Calculated properties

crystal & case & functional & remark & result \\
\hline
an extra O atom in amorphous Hf41Si11N48 & in one cell, at the most stable site, with nearby atoms Hf 2.13, Hf 2.18, Hf 2.21, Hf 2.34, Hf 2.35 Å away, without zero-point energy & RPBE on rescaled r²SCAN geometries & not checked against measurements; a learned potential made the glass & dissolution energy per atom from gaseous triplet O$_2$ at the most stable site -3.77 eV \\
additional Cl atom in a-Ru$_{70}$Ta$_{30}$ & in one cell, at the most stable site, with nearby atoms Ru 2.32, Ru 2.35, Ru 2.46, Ta 2.50, Ta 2.59, Ta 2.62 Å away, without zero-point energy & RPBE on rescaled r²SCAN geometries & not checked against measurements; a learned potential made the glass & solution energy E$_{sol}$ at the lowest-energy site (per atom, referenced to Cl$_2$ gas) 1.27 eV \\
an extra O atom in amorphous Ti60Ni40 & in one cell, at the most stable site, with nearby atoms Ti 2.05, Ti 2.07, Ti 2.08, Ti 2.08, Ti 2.20, Ti 2.22 Å away, without zero-point energy & PBEsol on rescaled r²SCAN geometries & not checked against measurements; a learned potential made the glass & dissolution energy per atom from gaseous triplet O$_2$ at the most stable site -5.71 eV \\
additional Br atom in a-WSi$_2$ & in one cell, at the most stable site, with nearby atoms W 2.55, W 2.59, Si 2.86, W 2.96 Å away, without zero-point energy & PBEsol on rescaled r²SCAN geometries & not checked against measurements; a site's energy may be too low, if the glass itself settled; a most stable site has a host atom moved to another place, and a lower one may have been missed; a learned potential made the glass & solution energy E$_{sol}$ at the lowest-energy site (per atom, referenced to Br$_2$ gas) 0.82 eV \\
additional N atom in a-Mo$_2$C & in one cell, at the most stable site, with nearby atoms Mo 2.11, Mo 2.12, Mo 2.16, Mo 2.20, Mo 2.26, Mo 2.35 Å away, without zero-point energy & PBEsol on rescaled r²SCAN geometries & not checked against measurements; a most stable site has a host atom moved to another place, and a lower one may have been missed; a learned potential made the glass & solution energy E$_{sol}$ at the lowest-energy site (per atom, referenced to N$_2$ gas) -1.36 eV \\
additional Br atom in a-MoN & in one cell, at the most stable site, with nearby atoms Mo 2.51, Mo 2.52, Mo 2.60, N 2.64, Mo 2.67, N 2.72 Å away, without zero-point energy & RPBE on rescaled r²SCAN geometries & not checked against measurements; a most stable site has a host atom moved to another place, and a lower one may have been missed; a learned potential made the glass & solution energy E$_{sol}$ at the lowest-energy site (per atom, referenced to Br$_2$ gas) 1.33 eV \\
additional C atom in a-Ru$_{70}$Ta$_{30}$ & mean over cells, without zero-point energy & PBEsol on rescaled r²SCAN geometries & not checked against measurements; a learned potential made the glass & lowest-energy-site solution energy per atom vs. diamond -0.26 eV \\